DFT results

Na3H2At in I4/mmm by PET-MAD-S 1.6+D3(BJ) (machine-learned potential) → C11 24.94 GPa, C12 26.05 GPa, C13 5.05 GPa, C33 39.86 GPa, C44 9.61 GPa
PdIn2 in No. 166 by PET-MAD-S 1.6 (machine-learned potential) (remark: doubtful: the cell is unstable against strain in DFT) → C11 68.38 GPa, C12 54.99 GPa, C13 60.85 GPa, C33 130.8 GPa, C44 -20.43 GPa
LaScCu2O2Te2 in No. 99 by MACE-MPA-0 (machine-learned potential) (remark: doubtful: the cell is unstable against strain in DFT) → C11 126.2 GPa, C12 34.72 GPa, C13 41.28 GPa, C33 79.49 GPa, C44 -48.26 GPa
Pb2HgSnTe4 in No. 160 by PET-MAD-S 1.6 (machine-learned potential) → C11 46.91 GPa, C12 41.48 GPa, C13 31.93 GPa, C33 56.18 GPa, C44 -0.53 GPa
B5N2As3 in No. 160 by SevenNet-0 (machine-learned potential) (remark: doubtful: it relaxed to a cell whose proportions differ from the given one's by over 8%) → C11 127.5 GPa, C12 245.0 GPa, C13 125.9 GPa, C33 405.7 GPa, C44 85.15 GPa
Ge6MoWCo4 in No. 139 by PET-OMat-S (machine-learned potential) → C11 195.1 GPa, C12 146.7 GPa, C13 123.0 GPa, C33 239.9 GPa, C44 25.01 GPa
AlAgZn in No. 187 by PBEsol (remark: doubtful: the cell is unstable against strain in DFT) → C11 90.07 GPa, C12 115.1 GPa, C13 73.33 GPa, C33 120.4 GPa, C44 -12.88 GPa
AlP in No. 136 by PET-OMAD-S (machine-learned potential) → C11 77.99 GPa, C12 81.39 GPa, C13 57.45 GPa, C33 151.1 GPa, C44 34.25 GPa
Ge5C3 in R3m by PET-OMAD-S (machine-learned potential) → C11 224.7 GPa, C12 82.48 GPa, C13 22.15 GPa, C33 115.4 GPa, C44 -13.96 GPa
BaSc2Y in P4/mmm by MACE-MPA-0 (machine-learned potential) → C11 30.55 GPa, C12 33.48 GPa, C13 15.24 GPa, C33 21.78 GPa, C44 15.11 GPa
ZrNbTa2Ge2 in No. 99 by PET-OMAD-S (machine-learned potential) → C11 194.1 GPa, C12 200.9 GPa, C13 93.24 GPa, C33 324.8 GPa, C44 54.99 GPa
TiTaCo2Ge2 in No. 99 by SevenNet-0 (machine-learned potential) (remark: doubtful: it relaxed to a cell whose proportions differ from the given one's by over 8%) → C11 184.6 GPa, C12 136.4 GPa, C13 142.3 GPa, C33 315.9 GPa, C44 -22.49 GPa